monoclinic ordered Al<sub>0.5</sub>In<sub>0.5</sub>P<sub>0.5</sub>Sb<sub>0.5</sub> in Cm
functional: PBE+D3(BJ)
hole eff. mass (directional harmonic avg.): 0.124 m_0

CuGaSSe in I212121, neutral Se vacancy, 32-atom cell, from the pure elements
functional: PBE+D3(BJ)
remark: doubtful: it includes the strain energy of another functional's geometry
ΔE<sub>f</sub>: 2.73 eV

D03 triiron silicide
functional: AM05
DOS within ~0.4 eV of E<sub>F</sub>: 0.855 states/eV per atom
DOS spin polarization near E<sub>F</sub>: 24.64 %
max. atomic spin moment m<sub>s</sub>: 2.423 Bohr magnetons
experiment: ordered moment 2.3 μB (DO3, for Fe, B site, neutron diffraction)

tetragonal Nb<sub>2</sub>Cr<sub>2</sub>CN (110) surface in P4mm, 8.6 Å slab
functional: optB88-vdW
work function Φ: 4.17 eV